Calculated properties

compound & space group & case & method & VBM-referenced binding energy (BE) [eV] & core-level shift [eV] & initial-state shift [eV] & final-state contribution to the CLS [eV] \\
\hline
La$_{3}$NbO$_{7}$ & Cmcm & O 1s core level, reference: IrO2, in space group 136 & r2SCAN & 527.53 & -2.47 & -3.69 & 1.22 \\